SO2 adsorbate on a substrate-free MoS2 monolayer, molecularly adsorbed at 0.72 per nm² by r2SCAN+rVV10 -> closest nonbonded S···S contact between adsorbate and surface 3.25 Å, largest adsorption-induced change in S-O bond length 0.002 Å